First-principles data

Calculations on subsurface interstitial P under the Si-terminated IrSi(011) surface (axes b < a < c, 1.3 P atoms/nm², most stable site up to 2.15 Å deep) with rev-vdW-DF2 (remark: a host atom moved far off its site; metastable, as a structure with a displaced host atom lies over 1 eV lower) yield a ν$_{min}$(P) (lowest of 3 modes, fixed host) of 280 cm⁻¹, a P local vibrational mode (LVM) frequency, middle of three, host frozen of 331 cm⁻¹ and a wavenumber ν̃ of the highest of three localised phosphorus vibrations in a static lattice of 455 cm⁻¹. With rev-vdW-DF2, we obtain for the transition state for diffusion of P into the TiN(100) surface (1.4 P atoms/nm², between its most stable site on the surface and that 2.15 to 4.3 Å deep) (remark: the saddle leads to a state with a displaced host atom) a frozen-host vibration frequency of the phosphorus atom for the softer of its two modes transverse to the path of 357 cm⁻¹ and a P vibrational frequency (higher of two transverse modes, frozen lattice) of 621 cm⁻¹. Calculations on phosphorus interstitial in the subsurface region of Al$_3$Ti(110) (Al-terminated) (1.4 × 10¹⁴ P atoms/cm², most stable position down to a depth of 2.15 Å) with rev-vdW-DF2 (remark: a host atom moved far off its site; metastable, as a structure with a displaced host atom lies over 1 eV lower) yield a ν$_{min}$(P) (lowest of 3 modes, fixed host) of 238 cm⁻¹, a P local vibrational mode (LVM) frequency, middle of three, host frozen of 266 cm⁻¹ and a wavenumber ν̃ of the highest of three localised phosphorus vibrations in a static lattice of 354 cm⁻¹.